| Crystal | Space group | Case | Method | Result |
|---|---|---|---|---|
| AgCdPO₄ | I-4, no. 82 | - | MACE-MPA-0+D3(BJ) (machine-learned potential) | lowest optical phonon at the zone centre (negative if imaginary) 31.89 cm⁻¹ |
| RbMgAgTe₂ | I-4m2, no. 119 | ε = +1% along [001], all other strain components zero | DD-r²SCANH | calculated smallest direct gap 2.980 eV |